DFT results

compound, symmetry, system, method, surface energy of the lowest termination of (001) where Ba is richest [J/m²]
Ba2PtGe3, P6/mmm, "face: (0 0 1), rich: Ba", r²SCAN, 0.69